{"formula": "Sc2Te3", "sg": "R-3c", "case": "temperature: 300", "xc": "HSE06", "phonon thermal conductivity κ_ph at 300 K in the best heat-conducting direction, calculated with HSE06 [W/(m K)]": 5.24, "HSE06-BTE average κ_lat at 300 K with no isotope scattering [W/(m K)]": 3.94, "HSE06-BTE ratio of four-phonon to total scattering for heat-conducting modes at T = 300 K [%]": 8.3, "phonon MFP at 50% of cumulative κ_L at 300 K from the HSE06 Boltzmann transport equation [nm]": 47.7, "a-axis lattice thermal conductivity at 300 K (BTE, HSE06) [W/(m K)]": 3.19, "HSE06 phonon thermal conductivity in the b direction at 300 K from Boltzmann transport theory [W/(m K)]": 3.19}